{"formula": "aqueous [Cu(CN)2(H2O)]⁻", "case": "T-shaped, singlet, ligand bound by 2 C; ligand, in any protonation state: cyanide", "xc": "ωB97M-V/SMD//B3LYP-D4 with no outer waters", "Cu-C(ligand) bond order (Wiberg)": 0.41}